First-principles data

Task: estimate the PBE+SOC result for WO3 (#129) (-0.5% isotropic strain within the (100) plane) (remark: doubtful: it includes the strain energy of another functional's geometry).
Answer: energy relative to the unstrained cell 2.756 meV/atom

Q: What does GFN1-xTB (tight binding) give for AlGa3As4 (#38) (ε_[001] = -4.5%, uniaxial)?
A: The energy relative to the unstrained cell is 7.378 meV/atom and the uniaxial stress, positive in tension is -2.098 GPa.

Q: What does PET-MAD-S 1.6+D3(BJ) (machine-learned potential) give for Sn2Ni2ZrHf (#160) (ε_[0001] = -1%, uniaxial)?
A: The energy relative to the unstrained cell is 1.001 meV/atom and the uniaxial stress, positive in tension is -1.752 GPa.

Task: estimate the PET-MAD-S 1.6 (machine-learned potential) result for NiRu (#166) (-0.75% isotropic strain within the (0001) plane).
Answer: energy relative to the unstrained cell 2.514 meV/atom and mean in-plane stress, positive in tension -4.536 GPa

Q: What does SevenNet-0 (machine-learned potential) give for M-NbYO4 (ε_[001] = +1.5%, uniaxial)?
A: The energy relative to the unstrained cell is 1.375 meV/atom and the uniaxial stress, positive in tension is 2.109 GPa.

Task: estimate the PET-OMat-S (machine-learned potential) result for CdHg5S6 (Pm) (-2.25% biaxial strain in the (001) plane).
Answer: energy relative to the unstrained cell 7.565 meV/atom and mean in-plane stress, positive in tension -2.014 GPa

Task: estimate the DFT (PBE) result for AlGaIn2Sb4 (#42) (-1.5% isotropic strain within the (001) plane).
Answer: energy relative to the unstrained cell 2.807 meV/atom and mean in-plane stress, positive in tension -0.951 GPa

Q: What does rigid-ion Morse (force field) give for karrooite (Ti2MgO5) (#63) (+1% isotropic strain within the (001) plane)?
A: The energy relative to the unstrained cell is 2.443 meV/atom and the mean in-plane stress, positive in tension is 3.311 GPa.

Q: What does DFT (r2SCAN) give for orthorhombic InS (#58) (-1.5% isotropic strain within the (001) plane) (remark: doubtful: it includes the strain energy of another functional's geometry)?
A: The energy relative to the unstrained cell is 10.75 meV/atom.

Task: estimate the PET-OMat-S (machine-learned potential) result for HfZr3O8 (Amm2) (-1.5% biaxial strain in the (010) plane).
Answer: energy relative to the unstrained cell 4.505 meV/atom and mean in-plane stress, positive in tension -4.306 GPa

Task: estimate the MACE-MPA-0 (machine-learned potential) result for W2TaN3 (#190) (+1.2% isotropic strain within the (0001) plane).
Answer: energy relative to the unstrained cell 7.263 meV/atom and mean in-plane stress, positive in tension 9.067 GPa

Q: What does SevenNet-0 (machine-learned potential) give for NiPdPtFe (#47) (-3.6% isotropic strain within the (010) plane)?
A: The energy relative to the unstrained cell is 16.05 meV/atom and the mean in-plane stress, positive in tension is -5.705 GPa.

Task: estimate the PET-OMat-S (machine-learned potential) result for TaFeO4 (#14) (uniaxial strain ∥ [100]: +2.4%, transverse dimensions constant).
Answer: energy relative to the unstrained cell 5.528 meV/atom and uniaxial stress, positive in tension 6.354 GPa

Q: What does rigid-ion Morse (force field) give for cubic perovskite ZrBaO3 (ε_[111] = +2%, uniaxial)?
A: The energy relative to the unstrained cell is 3.913 meV/atom and the uniaxial stress, positive in tension is 4.260 GPa.

Task: estimate the PET-MAD-S 1.6 (machine-learned potential) result for InAl2PAs2 (Imm2) (+1.2% biaxial strain in the (010) plane).
Answer: energy relative to the unstrained cell 2.975 meV/atom and mean in-plane stress, positive in tension 1.635 GPa

Task: estimate the DFT (PBEsol) result for Al3GaZn2O8 (#8) (ε_biax = +2.4% in the (100) plane, all other strains zero).
Answer: energy relative to the unstrained cell 15.45 meV/atom and mean in-plane stress, positive in tension 10.10 GPa

Task: estimate the PET-OMat-S (machine-learned potential) result for Ni5Pt3CoFe3 (#47) (shear strain of +0.75% between the [001] and [100] directions).
Answer: energy relative to the unstrained cell 0.315 meV/atom and shear stress 1.118 GPa

Task: estimate the DFT (PBE) result for HgCd2S2Se (#156) (+0.8% isotropic strain within the (0001) plane).
Answer: energy relative to the unstrained cell 0.755 meV/atom and mean in-plane stress, positive in tension 0.661 GPa

Q: What does PET-OMat-S (machine-learned potential) give for Co2Ru4WMo (#187) (-1% isotropic strain within the (0001) plane)?
A: The energy relative to the unstrained cell is 3.594 meV/atom and the mean in-plane stress, positive in tension is -4.367 GPa.

Q: What does GFN1-xTB (tight binding) give for SiGe (#8) (uniaxial strain ∥ [100]: +3%, transverse dimensions constant)?
A: The energy relative to the unstrained cell is 7.958 meV/atom and the uniaxial stress, positive in tension is 3.545 GPa.

Q: What does MACE-MPA-0 (machine-learned potential) give for CuPt-ordered In2PAs (R3m) (-1% biaxial strain in the (0001) plane)?
A: The energy relative to the unstrained cell is 2.110 meV/atom and the mean in-plane stress, positive in tension is -1.216 GPa.

Task: estimate the Vashishta (force field) result for β-cristobalite SiO2 (#227) (ε_[001] = +1.2%, uniaxial).
Answer: energy relative to the unstrained cell 0.367 meV/atom and uniaxial stress, positive in tension 0.564 GPa

Task: estimate the MACE-MPA-0 (machine-learned potential) result for AlLaCaO4 (#107) (ε_biax = +3% in the (110) plane, all other strains zero).
Answer: energy relative to the unstrained cell 24.19 meV/atom and mean in-plane stress, positive in tension 9.676 GPa

Task: estimate the DFT (PBEsol) result for ZrHf3O8 (#121) (ε_[001] = +2%, uniaxial).
Answer: energy relative to the unstrained cell 3.684 meV/atom and uniaxial stress, positive in tension 5.680 GPa

Q: What does RPBE give for NaLiS2 (P63/mmc) (+1.5% biaxial strain in the (0001) plane)?
A: The energy relative to the unstrained cell is 1.677 meV/atom and the mean in-plane stress, positive in tension is 0.962 GPa.

Q: What does SevenNet-0 (machine-learned potential) give for RuZrBa2O6 (#225) (-1% isotropic strain within the (001) plane)?
A: The energy relative to the unstrained cell is 2.534 meV/atom and the mean in-plane stress, positive in tension is -2.893 GPa.

Task: estimate the SevenNet-0 (machine-learned potential) result for Cd2SeS (#115) (+1.5% isotropic strain within the (001) plane).
Answer: energy relative to the unstrained cell 1.514 meV/atom and mean in-plane stress, positive in tension 0.575 GPa

Q: What does RPBE give for an isolated sheet of WSSe (+2% in-plane biaxial strain)?
A: The energy relative to the unstrained cell is 11.18 meV/atom and the mean in-plane stress, positive in tension is 2.772 N/m.

Q: What does DFT (r2SCAN) give for YLaCl6 (P-6) (+3% biaxial strain in the (0001) plane)?
A: The energy relative to the unstrained cell is 3.645 meV/atom and the mean in-plane stress, positive in tension is 0.856 GPa.

Task: estimate the CHGNet 0.3.0 (machine-learned potential) result for TiPdGe (P-62m) (-3% uniaxial strain along [11-20]).
Answer: energy relative to the unstrained cell 2.680 meV/atom and uniaxial stress, positive in tension -1.876 GPa

Q: What does MACE-MPA-0 (machine-learned potential) give for Al3GaO6 (#146) (-1.5% isotropic strain within the (0001) plane)?
A: The energy relative to the unstrained cell is 6.684 meV/atom and the mean in-plane stress, positive in tension is -8.065 GPa.

Q: What does PET-OMat-S (machine-learned potential) give for Co3Mn3AsP2 (#189) (shear strain of +2.25% between the [1-100] and [11-20] directions)?
A: The energy relative to the unstrained cell is 1.545 meV/atom and the shear stress is 1.838 GPa.